revPBE+D3(BJ) predicts that an aluminum dopant on a zinc site in Mg<sub>5</sub>ZnO<sub>6</sub> in P2/m, #10 (substitution level 1/4) (remark: doubtful: it includes the strain energy of another functional's geometry) has a substitution energy of -1.06 eV.